With r²SCAN, we obtain for the InCuSr₂O₃S (101) surface [P4/nmm, tetragonal] (O-terminated, with In beneath) an outer atoms move out from slab middle (O) of 0.04 Å.